{"formula": "amorphous HfO2 with 6.7 OH/nm²", "case": "reaction O-H* + Hf(NEtMe)4 → O-Hf(NEtMe)3* + HNEtMe (Hf(NEtMe)4 = tetrakis(ethylmethylamido)hafnium) at a full inhibitor layer of (dimethylamino)trimethylsilane (bound by SiMe3(NMe2) + H* → SiC3H9* + C2H7N; 2.5 per nm²), lateral cell area 1.19 nm², under 10 Pa of gas", "xc": "transition-state theory on rev-vdW-DF2//r2SCAN+rVV10", "remark": "not checked against measurements; a surface atom is drawn up, over an unknown barrier; from a constrained structure, not a true saddle; one patch of a glass that a learned potential made; the top may be a constrained point on the way into the layer; with estimated vibrations", "Ea(from adsorbed state, 250 °C) in the Arrhenius rate law [eV]": 1.52, "log10(k/s⁻¹) from the adsorbed state at 250 °C": -5.2, "lg(k_rev/s⁻¹), T = 250 °C": 3.8, "log10 of the fraction of impinging molecules that react at 250 °C": -19.0}